* CuTi15C6N10 (Im-3m, No. 229), no spin: r2SCAN density 5.31 g/cm³, cohesive energy 6.67 eV/atom, states at Fermi level 0.419 per eV per atom
* Mg2Cu3Si (P4_132, No. 213): r2SCAN net magnetic moment 0.0 μB per atom
* La3NdNi4 (P3m1, No. 156), H interstitial (H_i): r2SCAN (remark: 4f moments left out) binding energy of one added H atom 0.95 eV, volume that one added H atom takes up 0.9 Å³, change of the cell's net moment with one H atom added -0.25 μB
* L12 Ni3Ge (Pm-3m), (111) surface: r2SCAN+rVV10 surface energy 2.1 J/m²
* CaMgB4 (Cmmm): r2SCAN bulk modulus 132 GPa
* TlSc8Se3S9 (P-3m1, No. 164), temperature: 300: Boltzmann equation in r2SCAN mean width of the phonons, as a share of their frequency, at 300 K by the Boltzmann equation in r2SCAN 1.73 %, share of the lattice thermal conductivity that is tunnelling between modes at 300 K by the Boltzmann equation in r2SCAN 10.44 %
* Sn2SiSe4 (P2_12_12_1, No. 19): r2SCAN+rVV10 net magnetic moment 0.0 μB per atom
* pyrochlore lanthanum stannate: r2SCAN shear modulus 86 GPa, Young's modulus 220 GPa
* CF (carbon monofluoride) (P6_3mc, No. 186): r2SCAN+rVV10 computed band gap 3.3 eV [experiment: CF (fluorographene): optical gap 3.1 eV (fluorinated graphene paper, approximate, optical transmission)]
* Mg5RhPd5Pb (P4/mmm, No. 123), (001)-oriented surface: r2SCAN work function 4.0 eV
* CaY2Te4 (Pnma, No. 62), (210)-oriented surface: r2SCAN+rVV10 surface energy 0.4 J/m²
* La2BC (C2/m, No. 12), (201)-oriented surface: r2SCAN work function 2.6 eV